First-principles data

the study of a defect (r²SCAN, against HSE06's band edges, with one trapped carrier's self-interaction removed) gives the point defect Na_Ca in Ca10V6O25 (calcium vanadium oxide) [P-6, #174] an E_form (mid-gap Fermi level, growth conditions favoring the defect) of 0.14 eV.
the study of a defect (r²SCAN, against HSE06's band edges, with one trapped carrier's self-interaction removed) gives the point defect Ca_La in La3TaSeS6 [P63, #173] an E_form (mid-gap Fermi level, growth conditions favoring the defect) of 0.82 eV.
the study of a defect (r²SCAN, against HSE06's band edges) predicts that P on S's site in Li2ZnGeS4 [Pmn21] has an E_form (mid-gap Fermi level, growth conditions favoring the defect) of 1.46 eV.
the study of a defect (r²SCAN, against HSE06's band edges) gives interstitial H in Be2Si2C3 [P-4m2] an E_form (mid-gap Fermi level, growth conditions favoring the defect) of 1.36 eV.